Computed values

Within HSE06, with r2SCAN's spin-orbit correction, antimony trisulfide (Pnma, #62) (light: 638, lifetime: 1, gap: HSE06, bands: semilocal) is found to have a calculated bandgap of the PV cell absorber of 1.60 eV. In the lab, Sb2S3 (Pnma) shows a band gap of 1.7 eV (antimonite).
Within HSE06, with r2SCAN's spin-orbit correction and a shift set by hand, β-lead(II) oxide (Pbcm, #57) (light: 405, lifetime: 1, gap: HSE06, bands: semilocal, shift: -0.25) (remark: with an input set by hand) is found to have a calculated bandgap of the PV cell absorber of 2.59 eV. Experimentally, PbO (Pbcm) has a band gap of 2.8 eV (massicot).
Within HSE06, with r2SCAN's spin-orbit correction, bismuth diselenide (C2/m, #12) is found to have a calculated bandgap of the PV cell absorber of 0.77 eV.
Within HSE06, with r2SCAN's spin-orbit correction, TeS₅ (C2, #5) (light: 450, lifetime: 1, gap: HSE06, bands: semilocal) is found to have a calculated bandgap of the PV cell absorber of 2.15 eV.